## (001)-oriented polar orthorhombic Hf0.5Zr0.5O2 (space group Pca2_1) between short-circuited (110)-oriented tungsten electrodes, 8 cation planes thick, ordered alloy, bcc W strained to fit the film, abrupt single-domain model, polarization counted from cubic fluorite, with 1 O added for each outermost cation at its top interface, polarized away from the top interface, at the interface that the polarization points toward
r2SCAN+rVV10 results
remark: not checked against measurements
areal density of contacts between oxygen in the film and tungsten in the electrode: 8.8 per nm²
min. contact length (film O to electrode W): 2.01 Å
average contact length d_avg from oxygen in the film to tungsten in the electrode: 2.08 Å
areal density of contacts between zirconium in the film and tungsten in the electrode: 15.1 per nm²
min. contact length (film Zr to electrode W): 2.83 Å
average contact length d_avg from zirconium in the film to tungsten in the electrode: 3.27 Å

## a shorted capacitor of polar (Pca21) Hf0.5Zr0.5O2 (001) on W(110) and under Mo(110), 8 cation planes thick, ordered alloy, bcc W and bcc Mo strained to fit the film, abrupt single-domain model, polarization counted from cubic fluorite, polarized away from the top interface, at the interface that the polarization points toward
r2SCAN+rVV10 results
remark: not checked against measurements
areal density of contacts between oxygen in the film and tungsten in the electrode: 8.8 per nm²
min. contact length (film O to electrode W): 2.03 Å
average contact length d_avg from oxygen in the film to tungsten in the electrode: 2.09 Å
areal density of contacts between zirconium in the film and tungsten in the electrode: 15.1 per nm²
min. contact length (film Zr to electrode W): 2.82 Å
average contact length d_avg from zirconium in the film to tungsten in the electrode: 3.26 Å